First-principles data

r2SCAN run on rhombohedral niobium molybdenum tin silicide (Nb₃Mo₃SnSi) in R3 (remark: metallic, and in good metals electrons carry most of the heat) finished: B/G = 1.91, longitudinal wave velocity = 6.35 km/s, transverse sound velocity = 3.52 km/s, Debye-averaged speed of sound = 3.93 km/s, Debye temperature (Θ_D) = 459 K, amorphous limit of the lattice thermal conductivity = 1.1 W m-1 K-1